Calculated properties

ωB97M-V//ωB97X-D3(BJ) predicts that F atom elimination from WF4Cl upon gas-phase electron capture to leave the WF3Cl⁻ anion (remark: not checked against measurements) has a minimum energy thermochemically required for the reaction at 0 K of 2.40 eV.
r2SCAN-D4//ωB97X-D3(BJ) predicts that the gas-phase dissociative ionization e⁻ + AlCpMe2 → AlCpMe + CH3⁺ + 2 e⁻ (remark: not checked against measurements) has a minimum energy thermochemically required for the reaction at 0 K of 13.17 eV.
CCSD(T)//ωB97X-D3(BJ) predicts that Cl atom elimination from TiCl2(NH2) upon gas-phase electron capture to leave the TiCl(NH2)⁻ anion (remark: not checked against measurements; spin-contaminated) has a minimum energy thermochemically required for the reaction at 0 K of 4.02 eV.
PBE0-D3(BJ)//ωB97X-D3(BJ) predicts that the gas-phase dissociative ionization e⁻ + BMe2I → BMeI + CH3⁺ + 2 e⁻ (remark: not checked against measurements) has a minimum energy thermochemically required for the reaction at 0 K of 14.32 eV.
PBE0-D3(BJ)//ωB97X-D3(BJ) predicts that H atom elimination from TiH2Cl upon gas-phase electron capture to leave the TiHCl⁻ anion (remark: not checked against measurements; a ground state's spin is unsure) has a minimum energy thermochemically required for the reaction at 0 K of 1.39 eV.
ωB97M-V//ωB97X-D3(BJ) gives the gas-phase dissociative electron attachment e⁻ + (CH2SiH2)2 → C2H7Si2⁻ (SMILES [CH]1[SiH2]C[SiH2]1) + H (parent molecule: 1,3-disilacyclobutane) (remark: not checked against measurements) a minimum energy thermochemically required for the reaction at 0 K of 2.39 eV.
ωB97M-V//ωB97X-D3(BJ) predicts that the gas-phase dissociative electron attachment e⁻ + RuMeCl2 → RuCl2⁻ + CH3 (remark: not checked against measurements) has a minimum energy thermochemically required for the reaction at 0 K of -0.90 eV.
r2SCAN-D4//ωB97X-D3(BJ) predicts that the gas-phase dissociative ionization e⁻ + SeI2 → SeI + I⁺ + 2 e⁻ (remark: not checked against measurements) has a minimum energy thermochemically required for the reaction at 0 K of 11.89 eV.
CCSD(T)//ωB97X-D3(BJ) gives the gas-phase ion-pair formation e⁻ + AlMe → Al⁺ + CH3⁻ + e⁻ (remark: not checked against measurements) a minimum energy thermochemically required for the reaction at 0 K of 8.95 eV.
ωB97M-V//ωB97X-D3(BJ) gives free-electron attachment to gas-phase B(OH) producing the atomic boron anion and neutral OH (remark: not checked against measurements) a minimum energy thermochemically required for the reaction at 0 K of 6.52 eV.
ωB97M-V//ωB97X-D3(BJ) gives the gas-phase dissociative electron attachment e⁻ + C2F5COF → C2F5 + FCO⁻ (much stretched) (parent molecule: pentafluoropropionyl fluoride) (remark: not checked against measurements) a minimum energy thermochemically required for the reaction at 0 K of 1.35 eV.
ωB97M-V//ωB97X-D3(BJ) predicts that the gas-phase ion-pair formation e⁻ + RuCp(allyl)(CO) → RuCp(CO)⁺ + allyl⁻ + e⁻ (remark: not checked against measurements) has a minimum energy thermochemically required for the reaction at 0 K of 9.47 eV.